Formula; Space group; Case; Theory; Result; experiment
AgInSe; Cmcm; at the lattice parameters of KInSe; PBEsol; computed bandgap 0.0 eV; -
Sr2BiCl; R-3m; -; HSE12; CBM effective mass 0.22 m₀; -
Ga₈TeSe₇; P3m1; +1.5% [112̄0] uniaxial strain; LDA; computed min. direct gap 0.370 eV; -
Li₂ZnSnSe₂Te₂; C2; -; PBEsol+D3; cell volume per atom 26 Å^3/atom; -
GaAl₄As₄P; I4̄m2; -; r2SCAN; "calculated density 3.778 g/cm^3; avg. NN distance r_NN 2.433 Å; lattice constant a 3.985 Å; cell length c 28.14 Å; avg. NN distance at the P site (4 neighbors) 2.396 Å"; -
B2NP; P-4m2; +3% biaxial strain in the (110) plane, other dimensions held; r2SCAN; "elastic strain energy 27.26 meV/atom; direction-averaged in-plane stress σ_ip (positive for tension) 16.30 GPa"; -
CaCo₂Si₂; I4/mmm; at the lattice parameters of CaAg₂Si₂; HSE06; magnetic moment 0.6 μ_B/atom; -
MnBeZn₂O₄; I4̄2m; -; AM05; magnetic moment 0.6 μ_B/atom; -
RbKAu2SeS; Amm2; -0.5% biaxial strain in the (001) plane; HSE06; computed min. direct gap 3.102 eV; -
Sr₂PtH₄; I4/mmm; -; HSE06; computed bandgap 1.4 eV; -
La₃AlS₆; P3m1; -; r2SCAN+SOC; formation energy per atom -1.9 eV/atom; -
monoclinic V₆C₅; C2/m; -; r2SCAN; formation energy per atom -0.7 eV/atom; -
CsBaIrH₆; F4̄3m; -; r2SCAN+SOC; formation energy per atom -0.6 eV/atom; -
molybdenum diarsenide (MoAs₂); C2/m; under 20 GPa; r2SCAN+rVV10; computed bandgap 0.0 eV; MoAs2 (C2/m) at ambient pressure: band gap = 0 eV (a metal, no gap)
ScNbAs; P4/nmm; -; PBEsol+DMFT; "largest persistent d-electron local moment in the paramagnet 0.054 μB; max. instantaneous d moment 1.707 μB; QP mass enhancement 1.049"; -
ZrMo2VSi4; Pmm2; -; PET-MAD-S 1.6 (machine-learned potential); cell volume per atom 15 Å^3/atom; -
periclase (magnesium monoxide); -; +2.25% [111] uniaxial strain; HSE06; computed bandgap 6.4 eV; unstrained MgO (magnesia, Fm-3m): band gap = 7.8 eV
Sr₂Cu₂HfSe₅; C2/m; -; PBEsol; lowest Γ-point phonon frequency excluding acoustic modes (imaginary reported as negative) 44.50 1/cm; -
MgCd₂Te₃; Cmc2₁; -2.25% [001] uniaxial strain; r2SCAN; static k value 9; -
MgCd₂ZnSTe₃; Amm2; -; HSE06; computed bandgap 1.2 eV; -
CsKAg₂O₄; C2; -; TM; energy relative to the composition-weighted average of CsAgO₂ and KAgO₂ in their C2/c forms 23.29 meV/atom; -
Ga₄TeS₃; P3m1; -; PBEsol+D3(BJ); "C44 14.73 GPa; Poisson's ratio (Voigt–Reuss–Hill average) 0.250"; -
AlGaS₂Te; Cc; -; r2SCAN; static k value 8; -
Zn₄SnGeO₈; C2/m; -; LDA; cell volume per atom 11 Å^3/atom; -